First-principles data

aqueous [Hg(NH2OH)(OH)(H2O)]⁺, T-shaped, singlet, ligand bound by 1 amine N, protonated at O on N; ligand, in any protonation state: hydroxylamine by B3LYP-D4/C-PCM with 12 explicit outer waters -> mean length of the Hg–N bonds to the ligand's amine donors 2.097 Å, mean bond length ⟨Hg–OH⟩ 2.013 Å, mean mercury–oxygen distance for inner-sphere water ligands 2.651 Å, number of hydrogen bonds accepted from the solute by outer-shell water molecules 6, number of hydrogen bonds donated to the solute by outer-shell water molecules 2